Calculated properties

Compound, Space group, Theory, Remark, Energy of mixing from BiBr3 and BiI3 in the R-3 structure [meV/atom]
Bi2I5Br, P1, r2SCAN, doubtful: it includes the strain energy of another functional's geometry, 2.490